[DFT-LDA] AlB7N8 (Imm2, no. 44) (remark: doubtful: it includes the strain energy of another functional's geometry): E_form = -1.30 eV/atom
[SCAN] ordered CrICl0.5Br1.5, two-dimensional structure: maximum site-projected spin moment = 3.021 μB
[MACE-MPA-0+D3(BJ) (machine-learned potential)] B6N5P (P-6m2, no. 187), P = 2 GPa: volume = 9.5 Å³/atom
[GGA-PBE] AuGaO3 (C2/c, no. 15), at the lattice parameters of AuAlO3: calculated band-gap energy = 1.12 eV
[HSE] Sn2Si3Ge5 (R3m), +1.5% uniaxial strain along [0001], other dimensions held (remark: doubtful: the step to a band edge, which was taken from another method's bands, may not hold here): calculated band-gap energy = 0.00 eV
[GGA-PBEsol] calcite-type sodium nitrate, (0001) biaxial strain, ε = -1.2%: strain energy per atom = 0.944 meV per atom, average in-plane normal stress (+ tensile, − compressive) = -0.787 GPa
[revPBE] Sc2Fe17C3 (R-3m, no. 166), [0001] axis strained by +2.4%, remaining dimensions unchanged: DOS near EF (about ±0.4 eV) = 0.986 states/eV per atom, spin polarization near the Fermi level = -9.26 %, maximum site-projected spin moment = 2.395 μB
[GGA-PBEsol] ordered Zr0.5Ti0.5O2 (Cm, no. 8), under biaxial strain of +2.4% in the (010) plane, other dimensions fixed: avg. NN distance rNN = 1.930 Å, shortest Ti–neighbor distance in the first coordination shell = 1.800 Å, largest Ti–ligand distance in the first coordination shell = 2.361 Å